Within HSE06 ΔSCF on r²SCAN+rVV10 geometries, a surface Zr atom (bonded to 7 O, and to F of the adsorbate; 1.5 Å below the adsorbate-free surface's top heavy atom) beside intact adsorbed HF on (-111)-oriented monoclinic ZrO2 after surface hydroxylation (4.5 × 10¹⁴ OH/cm² in bridging sites) (surface coverage 0.75 nm⁻²) (remark: its lab check passed, but had no case like this; at best metastable, as a reacted form is lower; less sure for a transition metal in a compound) is found to have a zirconium 3d5/2 core-electron binding energy shift (ΔCEBE) from the same level in the substrate of 0.39 eV.